Calculated properties

When RuPtO₄ (space group Cmmm) (at a pressure of 6 GPa) is calculated with DFT (r2SCAN) (remark: doubtful), the minimum optical phonon frequency ω_min at the Γ point (imaginary modes negative) is 99.82 cm⁻¹.
We ran MACE-MPA-0 (machine-learned potential) on LaGaGe (space group P6/mmm) and found that its minimum optical phonon frequency ω_min at the Γ point (imaginary modes negative) is 28.69 cm⁻¹.